Simulation summary

Q: What does PET-OMAD-S (machine-learned potential) give for K3NaCu4Mo4N8 (#119)?
A: The highest zone-centre vibration of the computed cell is 538.1 cm⁻¹.

Task: estimate the r2SCAN result for Hf5GeN8 (#166).
Answer: volume 12.7 Å³/atom

Q: What does r2SCAN give for Zr2Ti2VN5 (zirconium titanium vanadium nitride) (#44)?
A: The net moment is 0.16 μB/atom.

Task: estimate the vdW-DF-C09 result for Hf2GeN4 (#74) (remark: doubtful: it includes the strain energy of another functional's geometry).
Answer: energy of formation -1.34 eV/atom

Q: What does PBE give for ordered Hf0.5Ti0.5N (#123) (ε_biaxial = +2%, strain plane (001))?
A: The density of states within about 0.4 eV of the Fermi level is 0.416 states/eV per atom.

Q: What does PET-OMAD-S (machine-learned potential) give for an AlBN2(11-20) slab (#160) (slab thickness = 4.3 Å)?
A: The surface energy is 1.69 J/m2.

Task: estimate the PBEsol result for the (111) surface of cesium hexachlorogermanate (Cs2GeCl6) (#225) (slab thickness = 5.9 Å).
Answer: surface energy 0.07 J/m2

Q: What does PBEsol give for a (111) slab of Fe-Pt compound Fe3Pt (~11 Å thick)?
A: The lattice constant a is 5.185 Å, the mean distance to the nearest neighbour is 2.577 Å and the height between the outermost atoms is 8.509 Å.